Simulation summary

An O atom (bonded to 2 Al at 1.77 to 1.90 Å and 1 In at 2.11 Å; 1.6 Å from the defect's centre; 0.7 Å into the amorphous Al2O3 from the interface) at an O vacancy (charge +2; 1.2 Å into the amorphous Al2O3 from the interface) in a stack of amorphous Al2O3 on bixbyite In2O3(001) was studied in PBEsol ΔSCF on HSE06 geometries (remark: atoms' shifts narrowly missed their lab check; one small model of the interface), where its O 1s binding energy shift with respect to the same atom without the defect equals 1.13 eV, its O 1s core-level shift in the initial-state approximation, with respect to the same atom in the absence of the defect equals 0.91 eV and its final-state term of ΔE$_{B}$(O 1s) relative to the same atom in the defect-free model equals 0.22 eV. An O atom (neighbours Ga at 1.85 Å (which has 5 O), In at 2.09 Å (6 O), In at 2.11 Å (5 O); 2.78 Å from the defect) at an O vacancy holding two H (charge 0; as two H on metals; the missing O was bonded to 2 In and 2 Zn; nearest metals Zn at 1.8 Å, Zn at 2.0 Å, In at 2.2 Å, Ga at 3.4 Å and Ga at 3.5 Å) in a-InGaZnO$_{4}$ model prepared by cooling at 270 K/ps was studied in LAK ΔSCF on r²SCAN geometries (remark: not checked against measurements; a learned potential made the glass; includes a lasting rearrangement of the glass), where its E$_{B}$(O 1s) − ⟨E$_{B}$(O 1s, defect-free film)⟩ equals -0.79 eV.